Calculated properties

r2SCAN meta-GGA gives Sc at the (10-11)[1-210] symmetric tilt grain boundary of hcp Ru (0.66 nm² per solute atom) (remark: only its sign was checked against measurements) a Rice-Wang change in the work of separation per solute atom (negative if embrittling) (solute left where the cleavage finds it) of -0.90 eV and a change in the work of separation per area (solute left where the cleavage finds it) of -0.22 J/m².
DFT (PBEsol) gives interstitial C at the metastable form of the coincidence interface of Si-terminated NiSi2(111) with N-terminated TiN(111) (0.88 nm² of interface per solute atom, surface cell ratio 7:12, relative rotation 10.9°, residual TiN strain -2.8% / -2.8%) (remark: the same calculation in r2SCAN missed its lab check; an idealized interface, with no sites tried inside the TiN; the clean interface may be only metastable; the conductor would break within itself first; the fracture surfaces are metastable) a Rice-Wang change in the work of separation per solute atom (negative if embrittling) (solute on the TiN fracture surface) of -1.57 eV.